{"compound": "AuBiO₂", "space_group": "P2₁/m", "method": "r2SCAN", "calculated VBM–CBM gap [eV]": 1.31}
{"compound": "Pb₃CdSTe₃", "space_group": "R3m", "method": "HLE17", "directionally averaged hole effective mass (harmonic mean) [m₀]": 0.431}
{"compound": "CaMnSi₂O₆", "space_group": "R3̄", "method": "DD-RSH-CAM", "largest atomic spin magnetic moment [μ_B]": 4.587}
{"compound": "Ga4AlPSb4", "space_group": "R3m", "method": "PBEsol", "remark": "without LO-TO splitting", "highest optical phonon frequency at Γ [cm-1]": 339}